Calculated properties

We ran PBEsol on V3Se4 (vanadium selenide) (space group C2/m, monoclinic) ((001) biaxial strain, ε∥ = +2%, ε⊥ = 0) and found that its average nearest-neighbor distance ⟨dNN⟩ is 2.480 angstrom, its minimum first-shell distance around V is 2.424 angstrom and its longest V bond length in the first coordination shell is 2.816 angstrom.